Within PBE+D3(BJ), a two-dimensional structure of NbSSe (two monolayers stacked with a 180° twist, selenium above sulfur) (remark: doubtful) is found to have a work function of 5.9 eV.

Within DFT-LDA, a two-dimensional structure of BiSbTe3 (parallel-stacked bilayer, Te on top of Te) is found to have an E_vac − E_VBM of 5.2 eV.